Calculated properties

Crystal, Symmetry, System, Theory, Theoretical E_gap [eV]
MnCo2Ga3, P4/mmm, -, AM05, 0.0
Sb3Ga2N5, I-4m2, -, revTPSS, 0.0
Th4N2Sb2SO, C222, -, sX-LDA, 0.5
SrAg2Sn3, P6/mmm, on the lattice of SrAg2Al3, TPSS, 0.0